At the r²SCAN + Boltzmann transport with a constant mean free path level, rocksalt scandium monosulfide [Fm-3m] (r2SCAN structure) (remark: this method missed its lab check) shows an ordinary Hall effect (OHE) coefficient at 295 K (weak field, negative for electrons) of -1.76 ×10⁻¹⁰ m³/C. According to transition-state theory on PBEsol with r²SCAN+rVV10's prefactor, a lone Co adatom at a square-microfaceted A step on Cu(111) (remark: the same calculation in r2SCAN+rVV10 missed its lab check on barriers; the prefactor is assumed, and may be tenfold off) has a step-down rate per path via exchange with a step-edge atom at 25 °C of 2.1e+07 s⁻¹, a step-down rate per path via exchange with a step-edge atom at 100 °C of 2e+08 s⁻¹, a step-down rate per path via exchange with a step-edge atom at 250 °C of 2.7e+09 s⁻¹ and a step-down rate per path via exchange with a step-edge atom at 400 °C of 1.1e+10 s⁻¹. According to r²SCAN with semicore states, an O atom (bonded to 1 In and 3 Zn at 1.96 to 2.14 Å) in amorphous In-Ga-Zn-O (In:Ga:Zn = 3:1:2) (defect-free, quenched sample 4) (remark: such values missed their lab check; a learned potential made the glass) has a NQCC C_Q for ¹⁷O of 3.35 MHz. According to HSE06-D3(BJ)//r²SCAN+rVV10, the reaction CH3* → CH3(g) (desorption of a radical) at a surface P atom on otherwise H-terminated InP(001)-(2×2) (one H on each dimer, a neighbouring P bears H, 1.39 nm² cell) (remark: not checked against measurements) has an E_des of 3.21 eV. At the RPBE level, interstitial Zr in ZrSi [Cmcm] (remark: the same calculation in r2SCAN missed its lab check on diffusion in compounds; its lowest form is Zr on Si's site plus Si interstitial; a lower path may exist) shows a migration barrier along c of 1.35 eV, an E_a of diffusion along [001], formation energy included, stoichiometric material at 300 °C of 8.98 eV and a migration energy along c, referenced to the lowest-energy metastable state on the migration path of 0.32 eV. According to r²SCAN ΔSCF on r²SCAN+rVV10 geometries, a surface O atom (bonded to Ga, and to Mo of the adsorbate; 0.2 Å below the adsorbate-free surface's top heavy atom) beside intact adsorbed MoF6 on clean a-InGaZnO4 slab (coverage 0.86 per nm²) (remark: its lab check passed, but had no case like this; one small patch, and a learned potential made the glass; partly dissociated, with a bond stretched by over 18%; a bond of the surface opens) has an initial-state contribution to the O 1s core-level shift relative to the substrate peak of 1.97 eV. At the RPBE//rev-vdW-DF2 level, MoOCp adsorbed on Mo(110) (remark: the same calculation in rev-vdW-DF2 missed its lab check) shows a formation energy (reference phases: Mo(s), CH4(g), H2O(g), H2(g)) of 5.09 eV. At the optB88-vdW//r²SCAN+rVV10 level, an inhibitor layer of butanethiol (bound by BuSH + OH* → C4H9S* + H2O) on hydroxylated rutile SnO2(110), with 4.7 terminal OH and 4.7 bridging OH per nm² (1.29 nm² cell) (remark: r2SCAN+rVV10 missed its lab check on layers' densities and losses; this layer may not form) shows a maximum coverage before sites run out or added molecules gain over 0.5 eV less than the first of 3.1 molecules per nm². At the r²SCAN+rVV10 level, the band of the umbrella of CH3 bonded to Si (3 modes per cell) at the reacting site after the step Ge-H* + SiMe3(NMe2) → Ge-SiMe3* + HNMe2 on H-terminated Ge(100)-(2×1) (one H per dimer atom) (1.3 nm² cell) (remark: not checked against measurements; this method's intensities are noisy on Si and Ge, and weak ones by twofold or more; the product may have lower forms) shows an out-of-plane IR intensity per cell of 8.0 km/mol. At the r²SCAN+rVV10 level, polar orthorhombic (Pca21) ZrO2 with Mg on 3.12% of the cation sites and compensating vacancies on 1.56% of the O sites (clamped to the polar phase's (111) plane at -3% biaxial strain, in its own lowest orientation, one quasi-random Zr31MgO63 cell) (remark: not checked against measurements) shows an energy difference from the polar Pca2_1 film, E − E_film(Pca2_1) of 0.0 meV per formula unit. At the transition-state theory on HSE06-D3(BJ)//r²SCAN+rVV10 level, the reaction [C6H4N3]* + Ru(tmm)(CO)3 → [C6H4N3]Ru(tmm)(CO)2* + CO (Ru(tmm)(CO)3 = tricarbonyl(trimethylenemethane)ruthenium) at a full inhibitor layer of benzotriazole (bound by benzotriazole + OH* → C6H4N3* + H2O; 2.1 per nm²), less one molecule per cell, on amorphous SiO2 with 4.1 OH per nm² (1.45 nm² cell, gas at 10 Pa) (remark: not checked against measurements; a lower path may exist; an unconfirmed saddle; one patch of a glass that a learned potential made; the reference layer relaxed to a lower form; the slab has a lower form; with estimated vibrations) shows a log k (base 10, k in s⁻¹) for the surface reaction from the adsorbed state at 250 °C of -7.8. At the rev-vdW-DF2 level, the reaction MoO(OH)Br2* → MoO2Br2* + H* on Si-terminated Mo3Si(110) (remark: this method missed its lab check) shows a transition-state energy relative to the adsorbed reactant of 1.20 eV. At the r²SCAN-D4//ωB97X-D3(BJ) level, the bimolecular gas-phase addition step CH4 + MoO2F2 → Mo(CH3O)(OH)F2 (remark: not checked against measurements) shows a ΔH_rxn at 298 K of 191.4 kJ/mol. At the DD-PBE0 on HSE06 geometries level, a F–vacancy defect pair (F(O)–Va(Si)) in disilicon dinitride oxide [Cmc21] (charge -1, spin 1, about C1 symmetry, nucleus: N with 2 Si at 1.69 to 1.71 Å, 3.04 Å from the atom with the most spin) shows a ¹⁴N isotropic hyperfine coupling constant of 21.5 MHz, a ¹⁴N dipolar HFCC A_dip (A∥ = A_iso + 2A_dip) of 18.3 MHz, a ¹⁴N quadrupole coupling constant e²qQ/h of 5.10 MHz and an atomic spin population (Voronoi partitioning) of 0.807 electrons. According to r²SCAN+rVV10, oxygen-deficient HfO2 in the antipolar Pbca phase, with 3.12% of oxygen sites empty and no charge compensation (stress-free, Hf32O62 cell) (remark: not checked against measurements) has a smallest pseudocubic lattice constant of 4.989 Å, a b_pc (a_pc ≤ b_pc ≤ c_pc) of 5.027 Å and a longest pseudocubic lattice parameter of 5.221 Å. According to LAK + Boltzmann transport with a constant mean free path, YRhSi [Pnma] (r2SCAN structure, axes b < a < c) (remark: the same calculation in r2SCAN missed its lab check) has a weak-field ordinary Hall coefficient at 295 K with the magnetic field along the a axis of 2.46 ×10⁻¹⁰ m³/C, a normal Hall coefficient at 295 K (low field along b, negative for n-type conduction) of 2.19 ×10⁻¹⁰ m³/C, a R_H (ordinary, B → 0, B ∥ c, T = 295 K, negative if electron-like) of -3.78 ×10⁻¹⁰ m³/C and an orientationally averaged weak-field ordinary Hall coefficient at 295 K of 0.290 ×10⁻¹⁰ m³/C. At the harmonic transition-state theory on RPBE//rev-vdW-DF2 level, the dissociation of adsorbed SiCl3I into adsorbed SiCl2I and adsorbed Cl on the Ru/Si-terminated (110) surface of CsCl-type RuSi (remark: only an estimate, as no saddle converged; the reactant is unbound in this method, so this means little) shows a log10 k_fwd (s⁻¹) at 200 °C of 6.8, a log10 k_fwd (s⁻¹) at 300 °C of 7.9 and a log10 k_fwd (s⁻¹) at 400 °C of 8.6. According to PBEsol on r²SCAN geometries, a single Ca atom inserted into an amorphous SiCN:H network with 39 at.% H (mean over cells' lowest sites) (remark: not checked against measurements; the glass is a bond-switching model) has a (2+/0) level relative to the valence band maximum of 1.43 eV. At the LAK on r²SCAN geometries level, β-Ga2O3 (space group C2/m) doped with 6.3×10²⁰ cm⁻³ W substituting for 1.67% of the Ga (periodic array of neutral dopants, site beside 6 O, at the undoped r2SCAN lattice, site symmetry m, no spin-orbit coupling) (remark: not checked against measurements; dopant states pin the Fermi level, so the carrier count is an estimate) shows a calculated mean energy of the majority-spin W d level in the gap (above the valence band edge) of 3.00 eV, a calculated bottom of the majority-spin W d level in the gap (above the valence band edge) of 2.99 eV, a calculated top of the majority-spin W d level in the gap (above the valence band edge) of 3.00 eV, a filling of the majority-spin W d level in the gap of 100 % and a share on W of the majority-spin W d level in the gap of 80 %. At the r²SCAN+rVV10 level, H2O2 adsorbed at the bare TiN(111) surface terminated by Ti atoms (coverage 1.08 per nm², reacted: split into 2 × OH (on Ti), 1 O-O bond opened) (remark: the slab's magnetism is unchecked; the slab's magnetism is probably much exaggerated) shows a net atomic (Bader) charge on the original adsorbate atoms of -1.55 e, a work function change upon adsorption of -0.79 eV and an adsorbate magnetic moment, Hirshfeld spin analysis, magnitude of 0.06 μB. According to BEEF-vdW on rescaled rev-vdW-DF2 geometries, the Si-terminated NiSi2(111) slab with C substituted at one Si site 4.6 Å below the surface (C relaxes off the site) (remark: the same calculation in rev-vdW-DF2 missed its lab check on pure metals; a whole plane shifted sideways, so it may depend on the slab's size) has a C-on-Si formation energy E_form (chemical potentials: gas-phase CH4 − 2 H2 for C, elemental solid for Si) of 4.87 eV. According to PBEsol + Boltzmann transport with a constant mean free path, rocksalt lanthanum bismuthide (r2SCAN structure) (remark: not checked against measurements; without dispersion, so weakly bound layers or chains may lie too far apart) has a three-axis-averaged transverse orbital Δρ/ρ(0) at Bℓ = 100 T nm (ℓ the mean free path) of 3.4 %, a three-axis-averaged transverse orbital Δρ/ρ(0) at Bℓ = 1000 T nm (ℓ the mean free path) of 140 %, an orbital Δρ/ρ (B ∥ I, three-axis average, Bℓ = 100 T nm) of 0.30 % and an orbital Δρ/ρ (B ∥ I, three-axis average, Bℓ = 1000 T nm) of 2.7 %. At the ωB97X-D3(BJ) level, the gas-phase reaction Hf(CH3O)(MeCp)2(CH3) + Si(NH2)4 → Hf(NHSi(NH2)3)(MeCp)2(CH3) + CH3OH (second reactant: a molecular model of an amino group; surface modeled: silicon nitride) shows a r(Hf–O) of the reacting bond in the first reactant of 1.95 Å, a MBO(Hf–O) for the reacting bond in the first reactant of 1.03, a net charge on the Hf atom in reactant 1 by Hirshfeld partitioning of 0.56 e, a length of the reacting H–N bond in the second reactant of 1.01 Å and a H-N Mayer BO (reacting bond, reactant 2) of 0.95. At the r²SCAN-D4//ωB97X-D3(BJ) level, the gas-phase DEA reaction MnCl(CO) + e⁻ → Mn(CO) + Cl⁻ (remark: not checked against measurements; a ligand is only loosely held, with no true bond) shows a 0 K thermochemical limit for the reaction of 1.48 eV.